| Compound | Space group | Method | E$_{f}$ [eV per atom] |
|---|---|---|---|
| Cs$_{2}$CoVS$_{4}$ | Fddd | r2SCAN+rVV10 | -1.25 |
| CsLiSO$_{3}$·2H$_{2}$O | Cm | r²SCAN | -1.48 |
| Ba$_{5}$In$_{4}$Sb$_{6}$ | Pmmn | r2SCAN+rVV10 | -0.95 |
| VCr2Ir5 | Immm | r²SCAN | -0.37 |
| CsTl$_{2}$AcBr$_{6}$ | R3 | r2SCAN+rVV10 | -1.67 |
| FeNi$_{3}$Zn | C2/m | r²SCAN | -0.11 |
| YScPd$_{2}$Ga$_{2}$ | P$\bar{3}$m1 | r²SCAN | -0.91 |
| Sr$_{2}$Mg$_{5}$Ga$_{3}$ | P$\bar{4}$m2 | r²SCAN | -0.22 |
| Ra$_{3}$HgTa$_{2}$O$_{9}$ | P$\bar{3}$m1 | r²SCAN | -2.83 |
| NH$_{4}$Sb$_{4}$F$_{13}$ | I$\bar{4}$ | r²SCAN | -2.09 |
| ScMgAg$_{4}$ | C2/m | r²SCAN | -0.19 |
| BaSrCu$_{2}$O$_{4}$ | Amm2 | r²SCAN | -1.88 |